Task: estimate the r2SCAN molecular dynamics result for the recoil ejection of HfCl from the surface of amorphous HfO2 with 6.7 OH per nm², then modified (OH replaced by Cl: 3.3 per nm²) (kick along the outward normal to the group HfCl as a whole with ligands that it shared with its neighbours, which has 5 Hf-O, 1 Hf-Cl and 1 Cl-Hf bonds to the surface and whose Hf lies 3.39 Å below the highest atom, 1.19 nm² cell at 0 K, one trajectory after a recoil of 14.33 eV, the departing fragment being the kicked atoms with any ligands that hung on them, less any that have broken away) (remark: may be off, as the trajectory didn't conserve energy well; a learned potential made the glass).
Answer: kinetic energy of the leaving fragment in the normal direction, t = 14.8 fs 12.00 eV, kinetic energy of the leaving fragment in the normal direction, t = 31.3 fs 8.27 eV, kinetic energy of the leaving fragment in the normal direction, t = 52.3 fs 5.16 eV, kinetic energy of the leaving fragment in the normal direction, t = 77.8 fs 3.43 eV, kinetic energy of the leaving fragment in the normal direction, t = 107.8 fs 2.66 eV and kinetic energy of the leaving fragment in the normal direction, t = 140.8 fs 2.56 eV